Calculated properties

r2SCAN meta-GGA run on ScTiIrZn (F-43m) finished: interband ε2 at 3 eV = 13, interband ε2 at 5 eV = 12
r2SCAN meta-GGA run on Hf10Si7 (P-31m) finished: mean Bader basin volume V_Bader of Hf = 15.1 Å³, mean Bader basin volume V_Bader of Si = 22.2 Å³
HSE06 + SOC run on Y4C7 (P21/c) finished: electron effective mass m* = 0.25 m₀
r2SCAN+U run on BaCo(SeO3)2 (Pnma) finished: principal component of the electric field gradient at the barium site = 13.6 ×10²¹ V/m², quadrupole asymmetry parameter for barium = 0.13, magnitude of CQ(Ba) = 77.5 MHz, frequency of the uppermost Ba NQR line = 38.8 MHz, principal component of the electric field gradient at the cobalt site = 9.53 ×10²¹ V/m², quadrupole asymmetry parameter for cobalt = 0.43
r2SCAN meta-GGA run on Pd6Al (R-3m) finished: occupation n_4d per Pd atom = 9.3, centre of gravity of the occupied Pd 4d states with respect to the Fermi energy = -2.49 eV, occupation n_3p per Al atom = 1.9, centre of gravity of the occupied Al 3p states with respect to the Fermi energy = -3.72 eV
r2SCAN+rVV10 run on ZnSb2F12 (P-1) finished: mh* at 26° from [110] = 7.2 m₀, mh* at 3° from [1−1−1] = 10 m₀, mh* (24° from a*) = 28 m₀
r2SCAN+rVV10 shifted to the HSE06 gap run on C10H8O8Zn (C2/c) finished: direct absorption onset at α = 1 μm⁻¹ = 2.89 eV, calculated excess of the optical onset over the energy gap = 0.02 eV, direct absorption onset at α = 10 μm⁻¹ = 2.92 eV, direct absorption coefficient at 589 nm = 0.00 per μm, ideal solar cell efficiency η (thickness L = 0.5 μm, direct absorption) = 5.8 %
r2SCAN meta-GGA run on Mg8Sn2Si (C2/m) finished: C11 = 43.9 GPa, C12 = 31.1 GPa, C13 = 40.8 GPa, C22 = 97.9 GPa, C23 = 28.7 GPa, C33 = 60.6 GPa